Computed values

With rev-vdW-DF2, we obtain for the band of the bend of OH bonded to Hf and two La (the 2nd highest in wavenumber of 4 such; one mode per cell) at the reacting site after the step O-HfCl3* + H2O → O-HfCl2(OH)* + HCl (earlier: HfCl4 binds at O-H and loses Cl as HCl) on hydroxylated hexagonal La2O3(0001) surface with 10.0 OH/nm² (1.2 nm² cell) (remark: not checked against measurements; one of several forms of this termination; the product may have lower forms) an infrared intensity I_⊥ (per cell, field perpendicular to the surface plane) of 0.6 km/mol.
Calculations on solid Cr(C10H9)2 (C10H9 has SMILES Cc1cc2cccc[c-]2c1) (molecular crystal, space group P21/c, 2 formula units per primitive cell) with rev-vdW-DF2 (remark: this method missed its lab check on differences between like compounds; this functional's sublimation energies depend on the pseudopotentials) yield an electronic energy change on sublimation (no vibrational terms) of 120.9 kJ/mol, a molar enthalpy of sublimation at T = 298 K of 116.0 kJ/mol, an intermolecular cohesive energy (molecules fixed in their crystal conformation) of 122.8 kJ/mol and a single-molecule energy change on optimisation in vacuo from the solid-state geometry of -1.9 kJ/mol.
Calculations on the reaction Rh(MeCp)(chd)(g) + 12 HCOOH(g) → Rh(s) + 24 CO(g) + 39/2 H2(g) (chd: 1,3-cyclohexadiene) with r2SCAN+rVV10//rev-vdW-DF2 (remark: this method missed its lab check, putting depositions too far uphill) yield a ZPE-uncorrected reaction energy (electronic energies only) of 31.97 eV, a ΔG_rxn (200 °C, each gas at 1 bar) of 6.61 eV, a ΔG_rxn (300 °C, each gas at 1 bar) of 2.38 eV and a ΔG_rxn (400 °C, each gas at 1 bar) of -1.88 eV.
With BEEF-vdW on rev-vdW-DF2 geometries, we obtain for an ordered monolayer of the phosphonic acid C6H6F9O3P (R-PO(OH)2 → RPO3H* + H*, R = 1H,1H,2H,2H-perfluorohexyl, H* on a surface anion) on adsorbate-free wurtzite-structure ZnO(10-10) (1.99 molecules per nm², 1 per cell) (remark: this kind of calculation missed its lab check; such changes were mostly too negative) a ΔΦ (vacuum level shift, no band bending) of -0.11 eV.
Calculations on interstitial Ir in amorphous La2Si2O7 (charge 0, mean over cells' lowest sites) with DD-PBE0 on r2SCAN geometries (remark: not checked against measurements; a learned potential made the glass) yield a dissolution energy with respect to a free Ir atom of -3.07 eV.
Calculations on the band of the rock of CH3 bonded to Al (the lower in wavenumber of 2 such; 2 modes per cell) at the reacting site after the step Hf-O-H* + AlMe3 → Hf-O-AlMe2* + CH4 (earlier: HfCl4 binds at O-H and loses Cl as HCl, then H2O replaces the grafted group's Cl with OH, releasing HCl (three times)) on α-cristobalite SiO2(101) surface with 4.9 single silanol groups per nm² (1.6 nm² cell) with PBEsol (remark: such values missed their lab check in r2SCAN+rVV10; the product may have lower forms) yield an intensity-weighted mean harmonic frequency of 596 cm⁻¹.
Calculations on the insertion BBr3(g) + GeH2(g) → BBr2GeH2Br(g) with collision theory for hard spheres 5 Å across (remark: not checked against measurements; no saddle was found, and the real rate may be far lower; may be far slower at low pressure) yield a log10 of the upper-bound bimolecular rate constant in cm³/(molecule·s) at 100 °C (high-pressure limit) of -9.5, a log10 of the upper-bound bimolecular rate constant in cm³/(molecule·s) at 200 °C (high-pressure limit) of -9.5, a log10 of the upper-bound bimolecular rate constant in cm³/(molecule·s) at 300 °C (high-pressure limit) of -9.4 and a log10 of the upper-bound bimolecular rate constant in cm³/(molecule·s) at 400 °C (high-pressure limit) of -9.4.
Calculations on the AlH2* + CuCl* → AlH2Cl* + Cu* reaction on the θ phase of CuAl2, (101) surface, Al/Cu-terminated with harmonic transition-state theory on optB88-vdW//rev-vdW-DF2 (remark: the same calculation in rev-vdW-DF2 missed its lab check on barriers) yield a log10 of the forward rate coefficient in s⁻¹ per surface site at 200 °C, for unit coverages of the reactants of 10.2, a log10 of the forward rate coefficient in s⁻¹ per surface site at 300 °C, for unit coverages of the reactants of 10.6, a log10 of the forward rate coefficient in s⁻¹ per surface site at 400 °C, for unit coverages of the reactants of 10.8 and a log10 of the backward rate constant in site⁻¹ s⁻¹ at 300 °C and unit coverages of 8.8.
Calculations on the etch step (*Ge)GeBr3 + HCl(g) → *GeH + GeBr3Cl(g) (HCl breaking the last Ge-Ge back bond; once the site has reacted with 2 Br2) on (2×1)-reconstructed Ge(100) surface with each dimer atom capped by a single Br (1.28 nm² cell) with HSE06-D3(BJ)//r2SCAN+rVV10 (remark: includes the strain of a crowded layer; its k-points omit Γ, so the gap may be too wide) yield a calculated HOMO–LUMO gap of the thin slab before the step, including surface states of 1.46 eV, a position of the slab's highest filled level prior to reaction, with the vacuum level set to zero of -6.50 eV and a vacuum-aligned LUMO level of the starting slab of -5.04 eV.
With PBEsol, we obtain for AlN (space group F-43m) (in shear on (111) along [-1-12], other stresses relaxed) a Cauchy shear stress at 1.4% shear strain of 1.20 GPa, a Cauchy shear stress at 3.5% shear strain of 3.16 GPa, a Cauchy shear stress at 7% shear strain of 6.84 GPa, a Cauchy shear stress at 10.5% shear strain of 11.0 GPa, a Cauchy shear stress at 14% shear strain of 15.4 GPa and a Cauchy shear stress at 17.5% shear strain of 19.9 GPa.
Calculations on interstitial O in amorphous InGaZnO4 (cooled at 270 K/ps) (at a site where it rests at charge 0 as a peroxide ion, with O bonded to Zn at 2.00 Å, In at 2.09 Å, and O bonded to In at 2.12 Å, Zn at 2.27 Å, Zn at 2.32 Å) with r2SCAN (remark: a learned potential made the glass; not checked against measurements, and a related check on crystals missed; a single hole may be bound too weakly; one site in one model; includes a lasting rearrangement of the glass) yield a (1-/2-) CTL below the CBM of 0.68 eV and a (1-/2-) CTL above the VBM of 0.44 eV.
Calculations on the etch step SF6(g) → F (on 3 Co) + SF5 (on 2 Co), where the SF5 is held only through its F, with no bond from its S to the surface (SF6 breaking its S-F bond) on Co(0001) at zero adsorbate coverage (0.84 nm² cell) with RPBE//r2SCAN+rVV10 (remark: not checked against measurements) yield an E_ads of the reactant prior to reaction (more negative = stronger binding) of 0.18 eV and a reaction energy ΔE_r from the isolated reactants to the product of -1.62 eV.